DFT results

## Hf₂ZnSi₂ (C2/m)
DFT (r2SCAN) results
mean imaginary dielectric constant ε₂ due to interband transitions at wavelengths of 800 to 2500 nm: 39

## MnRhAs₂ (P-3m1)
DFT (r2SCAN) results
mean imaginary dielectric constant ε₂ due to interband transitions at wavelengths of 800 to 2500 nm: 30

## MnCoNi₂ (P4/mmm)
DFT (r2SCAN) results
mean imaginary dielectric constant ε₂ due to interband transitions at wavelengths of 800 to 2500 nm: 22

## Nd2Zn6Ge3 (P-62m)
DFT (r2SCAN) results
mean imaginary dielectric constant ε₂ due to interband transitions at wavelengths of 800 to 2500 nm: 20

## CaRh6Bi4 (P-6m2)
DFT (r2SCAN) results
mean imaginary dielectric constant ε₂ due to interband transitions at wavelengths of 800 to 2500 nm: 31

## Mo₂MnSnN (P4/mmm)
DFT (r2SCAN) results
mean imaginary dielectric constant ε₂ due to interband transitions at wavelengths of 800 to 2500 nm: 43

## La₂PtSe (P6₃/mmc)
r²SCAN+rVV10 results
mean imaginary dielectric constant ε₂ due to interband transitions at wavelengths of 800 to 2500 nm: 25

## RhIrPt₂ (Pmm2)
DFT (r2SCAN) results
mean imaginary dielectric constant ε₂ due to interband transitions at wavelengths of 800 to 2500 nm: 109

## La₃Ir₂PdSn₃ (P-62m)
DFT (r2SCAN) results
mean imaginary dielectric constant ε₂ due to interband transitions at wavelengths of 800 to 2500 nm: 27

## HfNb₂Al₂ (P4/mbm)
DFT (r2SCAN) results
mean imaginary dielectric constant ε₂ due to interband transitions at wavelengths of 800 to 2500 nm: 20

## Sr₂Ni₂Ga₃ (C2/m)
DFT (r2SCAN) results
mean imaginary dielectric constant ε₂ due to interband transitions at wavelengths of 800 to 2500 nm: 26

## La₃Pt₄Sn₄ (Immm)
DFT (r2SCAN) results
mean imaginary dielectric constant ε₂ due to interband transitions at wavelengths of 800 to 2500 nm: 31